{"formula": "intermetallic Pt7ZnCu", "sg": "P312, No. 149", "xc": "MS2", "remark": "doubtful: it includes the strain energy of another functional's geometry", "mixing energy relative to Pt7Cu2 and Pt7Zn2 in the P-31m structure [meV atom⁻¹]": -13.49}